Calculated properties

With r²SCAN, we obtain for the (10-11) surface of TaN in P63/mmc a surface energy σ of 2.51 J/m2. With r²SCAN, we obtain for a Ca3IrN(130) slab in Cmcm (remark: perhaps lowered by a distortion) a surface energy σ of 0.70 J/m2. With r²SCAN, we obtain for the (210) surface of TaV2O6 in P42/mnm a surface energy σ of 1.09 J/m2. Calculations on an ordered Ga0.125Al0.875N(023) slab in Cm with r²SCAN yield a surface energy σ of 2.44 J/m2. With r²SCAN, we obtain for a Ca5LaGe3(051) slab in Imm2 a surface energy σ of 0.66 J/m2. With r²SCAN+rVV10, we obtain for a KPdVO4(001) slab in C2/m (remark: may be polar) a surface energy σ of 0.91 J/m2. With r²SCAN, we obtain for a Sr7Sn23Sb2O32(100) slab in P1 a surface energy σ of 0.34 J/m2. Calculations on a Nb9O(03-31) slab in P-3m1 with r²SCAN yield a surface energy σ of 2.18 J/m2. Calculations on a MoZn4In8Sn3Sb16(100) slab in P-4m2 with r²SCAN+rVV10 yield a surface energy σ of 0.60 J/m2. With r²SCAN, we obtain for a Cs2CaGeO4(110) slab in I-4 (remark: perhaps lowered by a distortion) a surface energy σ of 0.71 J/m2. Calculations on a Mn2Fe7Si3(310) slab in Cmcm with r²SCAN (remark: perhaps lowered by a distortion) yield a surface energy σ of 1.73 J/m2. Calculations on a Mg2ZnO3(10-12) slab in P-3m1 with r²SCAN yield a surface energy σ of 1.00 J/m2. Calculations on a CuBe2AlO4(10-13) slab in P-3m1 with r²SCAN yield a surface energy σ of 1.66 J/m2. Calculations on the (100) surface of Cs8PdI6 in Fm-3m with r²SCAN+rVV10 (remark: may be polar) yield a surface energy σ of 0.20 J/m2. With r²SCAN, we obtain for the (110) surface of MgSO4 in I41/a a surface energy σ of 0.11 J/m2. Calculations on a Ti2VN3(001) slab in Immm with r²SCAN yield a surface energy σ of 1.47 J/m2. With r²SCAN, we obtain for a hexagonal antiperovskite Ba3SbN(10-10) slab a surface energy σ of 0.45 J/m2. Calculations on a PbCl2-type ZrSb2(102) slab with r²SCAN yield a surface energy σ of 0.89 J/m2. With r²SCAN+rVV10, we obtain for a Na2LiBa4AgTe4F4(111) slab in P222 a surface energy σ of 0.58 J/m2. Calculations on a LiAlTeSe(120) slab in Pna2_1 with r²SCAN+rVV10 yield a surface energy σ of 0.53 J/m2. Calculations on a Sr(NO3)2(221) slab in Pa-3 with r²SCAN+rVV10 yield a surface energy σ of 0.44 J/m2. Calculations on a ZrNiGe(11-21) slab in P-62m (spin-unpolarized) with r²SCAN+rVV10 yield a surface energy σ of 1.98 J/m2. With r²SCAN+rVV10, we obtain for a CsW2O6F(001) slab in C2 a surface energy σ of 0.24 J/m2. With r²SCAN, we obtain for the (10-11) surface of Ta2PtC in P63/mmc a surface energy σ of 2.30 J/m2.